a-Ge0.38Sb0.27Se0.35 / r2SCAN with HSE06's shift (remark: a learned potential made the glass; this method failed a lab check: Tauc gap, between like materials) / calculated Tauc gap: 0.514 eV
a-Ta0.59Al0.25Ba0.16O2.01 / r2SCAN with HSE06's shift (remark: a learned potential made the glass) / calculated Tauc gap: 4.891 eV / refractive index at 633 nm: 1.938
amorphous As37Te63 / r2SCAN with HSE06's shift (remark: a learned potential made the glass; this method failed a lab check: Tauc gap, between like materials) / calculated Tauc gap: 0.625 eV
a-As0.17Sb0.33Se0.5 / r2SCAN with HSE06's shift (remark: a learned potential made the glass; this method failed a lab check: Tauc gap, between like materials) / calculated Tauc gap: 1.196 eV
amorphous Hf92Si8 oxynitride with 48% N / r2SCAN with HSE06's shift (remark: a learned potential made the glass) / calculated Tauc gap: 3.262 eV / refractive index at 633 nm: 2.448
a-Ge0.31Sb0.18Te0.34Se0.17 / r2SCAN with HSE06's shift (remark: a learned potential made the glass; this method failed a lab check: Tauc gap, between like materials) / calculated Tauc gap: 0.403 eV
a-Hf0.41Al0.24Zr0.24Si0.11O1.88 / r2SCAN with HSE06's shift (remark: a learned potential made the glass) / calculated Tauc gap: 5.502 eV / refractive index at 633 nm: 1.959
a-Zr0.72Si0.28O2 / r2SCAN with HSE06's shift (remark: a learned potential made the glass) / calculated Tauc gap: 5.250 eV / refractive index at 633 nm: 1.985